GGA-PBEsol run on In3NAs2 [No. 119], (100) facet, 8.1-Å-thick slab finished: specific surface energy = 0.5 J/m2
PBE+D3(BJ) run on Ga3Te2Se [No. 8] finished: avg. interlayer spacing = 7.237 Å
r2SCAN+D3(BJ) run on ZnGeCl6 [C2] (remark: doubtful) finished: hole effective mass (harmonic mean over directions) = 1.856 m_e
r²SCAN run on Ta4InTe4Se4 [F-43m], (001) surface, 5.5 Å film finished: specific surface energy = 0.3 J/m2
HSE06@PBE run on Na4SnS4 [No. 114], (001) facet, 10.5-Å-thick slab finished: electron affinity = 3.6 eV
GGA-PBEsol run on ordered Mg0.5Cd0.5SiAs2 [No. 82] finished: volume per atom = 23 A^3/atom
LDA run on BaTiO3 [No. 221], vanadium substitutional on Ti, doped with 25% vanadium finished: lattice constant a = 3.922 Å, average bond length at the dopant site (6 nearest neighbors) = 1.923 Å, ΔV/V (per-atom volumes) = -1.339 %
HSE run on zinc-blende CuCl, (110) facet, 9.4-Å-thick slab finished: electron affinity = 3.7 eV